Simulation summary

rev-vdW-DF2 gives solid Al2(CH2SiMe3)4(dmae)2 (CH2SiMe3 has SMILES C[Si](C)(C)[CH2-]) (molecular crystal, space group C2/c, 2 formula units per primitive cell, hypothetical packing copied from the In analogue) an average aluminum–oxygen bond length of 1.911 Å, an average aluminum–carbon bond length of 2.003 Å, an average aluminum–nitrogen bond length of 2.372 Å, a shortest intermolecular H···H distance of 2.15 Å, a nearest C–H distance between neighboring molecules of 2.80 Å and a shortest intermolecular C···C distance of 3.70 Å.